Calculated properties

Within r²SCAN on a learned potential's paths, V_F migration in rhombohedral yttrium oxyfluoride (ion charge: -1, path: the easiest) is found to have a migration barrier E_m of 0.13 eV.

Within r2SCAN, He migration by the interstitial mechanism in BN in F-43m (zinc-blende, charge 0) is found to have a 3D migration barrier of 2.39 eV.

Within HSE06, diffusion of interstitial Hf in zinc-blende ZnS in F-43m (charge state +2) is found to have a 3D migration barrier of 0.76 eV.

Diffusion of the Zn_Ta-V_Ta complex in WC-type tantalum nitride in P-6m2 was studied in r2SCAN, where its (0 0 1) in-plane migration barrier equals 3.06 eV, its maximum E_saddle among steps that move the dopant equals 1.00 eV and its upper bound on the 3D migration barrier equals 4.50 eV.

Within HSE06 on a learned potential's paths, diffusion of interstitial Cu in Cu2InGaS4 in I-4 (ion charge: 1, path: the easiest) is found to have a migration barrier E_m of 0.11 eV.

Within r2SCAN, diffusion of interstitial Mn in wurtzite gallium nitride in P63mc (charge state +2, unpaired electrons: 5) is found to have a (0 0 1) in-plane migration barrier of 1.43 eV and an upper bound on the 3D migration barrier of 1.47 eV.

Within r2SCAN, Ag migration by the interstitial mechanism in Si3N4 (β-phase, charge 0, unpaired electrons: 1) (remark: this method missed its lab check) is found to have a barrier height for migration in the [0 0 1] direction of 0.09 eV.

Within HSE06, Se migration by the vacancy mechanism in ZnTe in F-43m (zinc-blende, on Te's site, paired with a vacancy of Te, charge +2) is found to have a 3D migration barrier of 1.71 eV and a maximum E_saddle among steps that move the dopant of 1.71 eV.

Within r2SCAN, diffusion of the Ge_Ti-V_Ti complex in anatase titanium dioxide in I41/amd (charge state -4) (remark: The r2SCAN search in 96 sites also met a path whose top is at only about 2.0 eV) is found to have a (1 0 -1) in-plane migration barrier of 2.42 eV, a maximum E_saddle among steps that move the dopant of 2.42 eV and an upper bound on the 3D migration barrier of 2.56 eV.

Diffusion of interstitial Hf in 4H-silicon carbide (charge state 0) was studied in RPA+ on HSE06's orbitals (remark: The lowest form's or the saddle's largest moves, in the smaller cell and then in HSE06, add up to over 0.8 Å, so HSE06's value is less sure; this method missed its lab check), where its activation energy for migration in the (0 0 1) plane equals 1.76 eV.

Diffusion of the W_Hf-V_Hf complex in monoclinic hafnia in P21/c (charge state -2) was studied in HSE06 (remark: The r2SCAN search in the smaller supercell gave a path whose top lies 0.2 eV above this path's highest saddle in that same cell), where its ΔE_m ([0 0 1] direction) equals 3.37 eV and its maximum E_saddle among steps that move the dopant equals 3.37 eV.

Diffusion of interstitial Pd in β-gallium(III) oxide in C2/m (charge state +2) was studied in r2SCAN, where its ΔE_m ([0 1 0] direction) equals 1.15 eV, its E_m in the (1 0 0) plane (upper bound) equals 1.99 eV and its upper bound on the 3D migration barrier equals 2.01 eV.

Diffusion of interstitial F in zinc-blende cadmium telluride (charge state -1) was studied in RPA+ on HSE06's orbitals (remark: this method missed its lab check), where its 3D migration barrier equals 0.97 eV.

Diffusion of interstitial Al in monoclinic zirconium dioxide (charge state +3) was studied in RPA+ on r²SCAN's orbitals (remark: this method missed its lab check), where its activation energy for migration in the (1 0 0) plane equals 2.39 eV.

Diffusion of interstitial Au in zinc-blende aluminum arsenide (charge state -1) was studied in CCSD(T) embedded in RPA+ (remark: The region's orbitals weren't clearly set apart from the rest in both structures, so the two regions may not be alike), where its 3D migration barrier equals 0.65 eV.

Diffusion of interstitial B in rock-salt titanium carbide in Fm-3m was studied in r2SCAN, where its 3D migration barrier equals 1.34 eV.

Within HSE06 on a learned potential's paths, O migration by the vacancy mechanism in Bi3O2S3 in I4/mmm (charge: -2, path: the easiest) is found to have a migration barrier E_m of 0.39 eV.

Within r2SCAN, N migration by the interstitial mechanism in WSe2 in P63/mmc (bulk 2H, charge -1) is found to have a (0 0 1) in-plane migration barrier of 2.58 eV and an upper bound on the 3D migration barrier of 3.97 eV.

Si migration by the interstitial mechanism in GaAs (zinc-blende, charge 0) was studied in r2SCAN, where its 3D migration barrier equals 0.75 eV.

Br migration by the interstitial mechanism in GaSb (zinc-blende, charge -1) was studied in r2SCAN (remark: In r2SCAN, at the highest saddle, a mostly filled level lies 0.26 eV above the host's conduction edge, so with that method's gap the defect may not hold this charge there; not checked against measurements), where its 3D migration barrier equals 0.86 eV.

Be migration by the interstitial mechanism in InP (zinc-blende, charge +2) was studied in r2SCAN, where its 3D migration barrier equals 1.05 eV.

Diffusion of interstitial C in bixbyite yttria (charge state +4) was studied in CCSD(T) embedded in RPA+ (remark: this method missed its lab check), where its 3D migration barrier equals 2.11 eV.

S migration by the interstitial mechanism in GeO2 (α-quartz, charge 0) was studied in RPA+ on HSE06's orbitals (remark: this method missed its lab check), where its barrier height for migration in the [0 0 1] direction equals 1.00 eV.

F migration by the interstitial mechanism in MgO (rock-salt, charge -1) was studied in CCSD(T) embedded in RPA+ (remark: this method missed its lab check), where its 3D migration barrier equals 0.81 eV.

V_O migration in aluminum tantalate in Pbcn (ion charge: -2, path: the easiest) was studied in r²SCAN on a learned potential's paths, where its migration barrier E_m equals 1.38 eV.

Within CCSD(T) embedded in RPA+, V_Zn migration in wurtzite zinc oxide (charge state -2) (remark: not checked against measurements) is found to have a barrier height for a single migration step of 3.24 Å (second-shortest distance) of 1.11 eV.

Diffusion of interstitial La in trilayer nickelate La438 (ion charge: 3, path: the easiest) was studied in HSE06 on a learned potential's paths, where its migration barrier E_m equals 3.97 eV.

Diffusion of interstitial Mg in orthorhombic disilicon dinitride oxide (charge state +2) was studied in CCSD(T) embedded in RPA+ (remark: this method missed its lab check), where its barrier height for migration in the [0 0 1] direction equals 0.69 eV.

Within RPA+ on HSE06's orbitals, diffusion of the F_O-V_O complex in corundum aluminum oxide (charge state +3) (remark: The guest and the vacancy have formal charges of one sign, so they may repel, and be kept together only by the definition; this method missed its lab check) is found to have a 3D migration barrier of 1.58 eV.

Diffusion of interstitial Mo in fluorite-type calcium fluoride in Fm-3m (charge state +2) was studied in HSE06 (remark: r2SCAN's barrier changed by -0.50 eV from the smaller supercell to the larger, so it may not be converged in the cell's size; The program warned of excitonic_instability at the lowest form or on the highest hop, so an electronic state may not be the lowest; At the highest saddle the closed shell isn't the lowest electronic state; If the spin changes on the way, to 2 unpaired electrons, the barrier in r2SCAN in the smaller cell could be as low as 3.77 eV; If the spin changes on the way, to 4 unpaired electrons, the barrier in r2SCAN could be as low as 2.74 eV; If the spin changes on the way, to 4 unpaired electrons, the barrier in HSE06 could be as low as 2.74 eV), where its 3D migration barrier equals 4.02 eV.

Zn migration by the interstitial mechanism in CdZn7Se8 in F-43m (charge: 2, path: the easiest) was studied in r²SCAN on a learned potential's paths, where its migration barrier E_m equals 0.74 eV.

Diffusion of interstitial In in zinc-blende gallium phosphide (charge state +1) was studied in RPA+ on HSE06's orbitals, where its 3D migration barrier equals 1.10 eV.